Simulation summary

| Formula | Space group | System | Functional | Remark | Result |
|---|---|---|---|---|---|
| gaseous SnPhCl3 | - | name: trichloro(phenyl)tin | binary-encounter-Bethe (BEB) theory on Hartree-Fock orbitals with an ωB97M-V threshold | not checked against measurements | k$_{iz}$ (Maxwellian, T$_{e}$ = 2 eV) 4.6e-16 m³/s; k$_{iz}$ (Maxwellian, T$_{e}$ = 3 eV) 4.1e-15 m³/s; k$_{iz}$ (Maxwellian, T$_{e}$ = 5 eV) 2.9e-14 m³/s; k$_{iz}$ (Maxwellian, T$_{e}$ = 10 eV) 1.6e-13 m³/s |
| solid In(C17H30N3)(Me)2 (C17H30N3 has SMILES C1CCC(N=C([N-]C2CCCCC2)N2CCCC2)CC1) | - | molecular crystal, space group Pbcn, 4 formula units per primitive cell, hypothetical packing copied from the Al analogue | rev-vdW-DF2 | this method missed its lab check on differences between like compounds; the real compound may be bridged, and far less volatile; this functional's sublimation energies depend on the pseudopotentials | E$_{sub}$ (no ZPE or thermal corrections) 149.9 kJ/mol; Δ$_{sub}$H at 298 K (approximated by static Δ$_{sub}$E − 2RT) 145.0 kJ/mol; rigid-molecule static sublimation energy (in-crystal molecular geometry) 157.2 kJ/mol; single-molecule energy change on optimisation in vacuo from the solid-state geometry -7.3 kJ/mol |
| gas-phase dissociation WO2(OMe) → WO(OMe) + O | - | - | B2GP-PLYP-D3(BJ)//ωB97X-D3(BJ) | not checked against measurements | energy required to break the bond at T = 0 K 7.42 eV |
| InGaZnO$_{4}$ quenched into the amorphous state at 270 K ps⁻¹ | - | Zn atom (with a share of the trapped electrons; neighbours O at 1.91, 1.94 and 2.07 Å; nearest metal In at 2.66 Å; 1.99 Å from the defect) at an O vacancy holding one H (charge -1; as H on metal; the missing O was bonded to 1 In and 3 Zn; nearest metals In at 1.6 Å, In at 1.8 Å, Zn at 2.0 Å, Zn at 3.6 Å and In at 3.9 Å) | HSE06 ΔSCF on r²SCAN geometries | not checked against measurements; a learned potential made the glass; metals trap two of the electrons, and in HSE06 such forms are almost never as stable as charge +1; includes a lasting rearrangement of the glass; without the cell's charged background, about 0.2 eV higher per unit of positive charge | ΔE$_{B}$(Zn 2p) with respect to the pristine-film Zn average 0.56 eV |
| the gas-phase dissociative electron attachment e⁻ + InF2(OH) → InF2 + OH⁻ | - | - | ωB97M-V//ωB97X-D3(BJ) | not checked against measurements | minimum energy thermochemically required for the reaction at 0 K 1.69 eV |
| the gas-phase dissociative electron attachment e⁻ + GaCl(NMe2) → GaCl + NMe2⁻ | - | - | PBE0-D3(BJ)//ωB97X-D3(BJ) | not checked against measurements | minimum energy thermochemically required for the reaction at 0 K 0.41 eV |
| reactant complex of the gas-phase reaction Hf(MeCp)2(CH3)2 + Si(OH)2(OSiH3)2 → Hf(OSi(OH)(OSiH3)2)(MeCp)(CH3)2 + MeCpH | - | singlet; second reactant: a molecular model of a geminal silanol; surface modeled: silica; MeCpH: 1-methylcyclopentadiene | ωB97X-D3(BJ) | - | r_H–C (bond formed during the reaction) 3.03 Å; Mayer bond order of the new H–C bond made by the reaction 0.00 |
| LaPd2Si2 | I4/mmm | - | RPBE | not checked against measurements | G/A (ballistic) across (001) 0.727 ×10¹⁵ S/m²; G/A (ballistic) across (100) 0.511 ×10¹⁵ S/m²; G/A (ballistic) across (110) 0.502 ×10¹⁵ S/m²; G/A (ballistic) across (101) 0.573 ×10¹⁵ S/m²; G/A (ballistic) across (111) 0.535 ×10¹⁵ S/m²; ballistic conductance per area, mean over all planes 0.604 ×10¹⁵ S/m² |
| otherwise clean Si(001)-(2×1) with all first-layer atoms being Ge | - | reaction H* + H* → H2(g) (recombinative desorption) at the two atoms of one dimer (Ge-H and Ge-H), 2.36 nm² cell | r²SCAN+rVV10 | other bonds change too; the surface rearranged as it relaxed | d(H–H) at the TS (bond formed) 1.08 Å; TS bond length of the shorter of the two Ge–H bonds that are cleaved 1.70 Å; TS bond length of the longer of the two Ge–H bonds that are cleaved 1.98 Å; lower-bound estimate of the transition structure's imaginary frequency 1157 cm^-1 |
| the gas-phase reaction GeH3F → GeH3 + F | - | - | ωB97M(2)//PBE0-D3(BJ) | - | ΔH$_{diss}$(298 K) of the bond 523.0 kJ/mol |
| clean (111) surface of aluminum | - | Mo atom (in Cl2MoO2; bonded to 2 Cl and 2 O, and to 3 Al of the surface) of reacted MoO2Cl2 (split into ClMo (on Al), 2 × O (on Al) and Cl (on Al)), coverage 0.91 per nm² | r²SCAN+rVV10 | other products may be lower | minimum Mo–Cl bond length 2.28 Å; maximum bond distance r$_{max}$(Mo–Cl) 2.94 Å; Mo-O bond distance 2.31 Å; d$_{min}$(Mo_ads–Al_surf) 2.46 Å; longest Mo–Al bond length to the surface 2.69 Å; height above the topmost non-hydrogen atom of the adsorbate-free surface 1.8 Å |
| Si | - | H interstitial complexed with the N interstitial, charge 0, C1 symmetry, local vibrational mode: the 2nd highest of 4, a bend or wag of H across its bond to N | HSE06 at r²SCAN's lattice | the structure may be metastable in r2SCAN | ω$_{harm}$ (64-site cell, 1 k-point) 1236 cm^-1 |
| gas-phase reaction Ti(NHtBu)4 → Ti(NHtBu)3 + NHtBu | - | - | a collision-limit estimate on ωB97M(2)//PBE0-D3(BJ) | not checked against measurements | upper bound on log10(k∞/s⁻¹) at 200 °C -17.6; upper bound on log10(k∞/s⁻¹) at 300 °C -10.9; upper bound on log10(k∞/s⁻¹) at 400 °C -6.2 |
| the gas-phase reaction GeH2(CO) → GeH2 + CO | - | - | CCSD(T)//PBE0-D3(BJ) | not checked against measurements | ΔH$_{diss}$(298 K) of the bond 63.5 kJ/mol |
| NH$_{3}$-adsorbed hydroxylated bixbyite In$_{2}$O$_{3}$ (111) surface, 3.4 bridging OH groups/nm² | - | coverage 0.56 per nm², intact | ωB97M-V//r²SCAN+rVV10 | not checked against measurements | electronic adsorption energy ΔE$_{ads}$, exothermic negative -1.08 eV |
| a shorted capacitor of polar (Pca21) Hf0.5Zr0.5O2 (001) between W(110) electrodes | - | 8 cation planes thick, ordered alloy, at +2% biaxial strain, bcc W strained to fit the film, abrupt single-domain model, polarization counted from cubic fluorite | TASK on r²SCAN+rVV10 geometries | the same calculation in r2SCAN+rVV10 missed its lab check; includes any change in the interface's bonding | Δφ$_{Bn}$ on switching P from pointing toward the electrode to pointing away from it -0.39 eV |